DFT results

crystal, space group, system, method, remark, Fermi velocity averaged over the Fermi surface [×10⁵ m/s]
Sc3OsC4, #71, "r2SCAN structure, axes a < b < c", DFT-PBEsol, -, 4.22
ZrReSi, #189, r2SCAN structure, DFT-HSE06, -, 4.58
LuNiP, #194, r2SCAN structure, DFT-HSE06, -, 6.27
Sc3PbB, Pm-3m, r2SCAN structure, DFT-HSE06, -, 2.91
La4C2Cl5, #71, "r2SCAN structure, axes a < b < c", LAK, "without dispersion, so weakly bound layers or chains may lie too far apart", 4.39
Nb3AsTe3, #176, r2SCAN structure, DFT-r2SCAN, -, 2.79
La2Ni2I, #187, r2SCAN structure, LAK, "without dispersion, so weakly bound layers or chains may lie too far apart", 2.75
purple plague (AuAl2), Fm-3m, r2SCAN structure, r²SCAN+SOC, -, 11.5
TiCuGe, #62, "r2SCAN structure, axes b < a < c", DFT-r2SCAN, -, 2.53
C15 Al2Ca, -, r2SCAN structure, LAK, -, 8.83
Rb2Zn5Sb4, #63, "r2SCAN structure, axes b < a < c", DFT-PBEsol, "without dispersion, so weakly bound layers or chains may lie too far apart; its Fermi surface is small, so slight doping could change this greatly; it has a gap, or nearly one, in some functional, so may be no metal", 4.96
Ta5B6, #65, "r2SCAN structure, axes a < c < b", DFT-PBEsol, -, 6.96
Mo2Ni6P3, Pmmn, "r2SCAN structure, axes a < c < b", r²SCAN+SOC, -, 1.78
Ca5Pd6Ge6, Im-3m, r2SCAN structure, DFT-HSE06, -, 7.75
alpha-TiAu, -, r2SCAN structure, DFT-r2SCAN, -, 4.74
Ca3Ga5, #63, "r2SCAN structure, axes a < b < c", DFT-PBEsol, -, 5.21
carrollite (CuCo2S4), -, r2SCAN structure, DFT-r2SCAN, -, 2.61
Ti2GaC MAX phase, P63/mmc, r2SCAN structure, DFT-HSE06, -, 6.39
L21 ScCu2Ga, -, r2SCAN structure, DFT-r2SCAN, -, 6.88
Lu4NiGa12, Im-3m, r2SCAN structure, LAK, -, 6.99
La2PBr2, P-3m1, r2SCAN structure, DFT-HSE06, "without dispersion, so weakly bound layers or chains may lie too far apart", 6.70
CsCu4S3, #123, r2SCAN structure, r²SCAN+SOC, -, 2.45
LiIrGa2, Fm-3m, r2SCAN structure, DFT-r2SCAN, -, 9.59
anti-Th3P4-type La4Sb3, -, r2SCAN structure, DFT-r2SCAN, "without dispersion, so weakly bound layers or chains may lie too far apart", 2.21
A15 Nb3Ga, #223, r2SCAN structure, r²SCAN+SOC, the lattice has imaginary phonons at 295 K in one or more functionals, 3.18
hexagonal NbSi2, -, r2SCAN structure, DFT-HSE06, -, 5.70
Zr2NiP2, #194, r2SCAN structure, DFT-HSE06, -, 6.23
Sr3Al2Ge2, #71, "r2SCAN structure, axes a < b < c", r²SCAN+SOC, -, 4.90
Y5Si3H, #193, r2SCAN structure, DFT-PBEsol, "a lower, magnetic state may exist", 2.80
CsCl-type PdIn, -, r2SCAN structure, LAK, -, 12.2
Ti3B4, Immm, "r2SCAN structure, axes a < b < c", DFT-r2SCAN, -, 4.76
ZrBe2, #191, r2SCAN structure, DFT-r2SCAN, the lattice has imaginary phonons at 295 K in one or more functionals, 4.86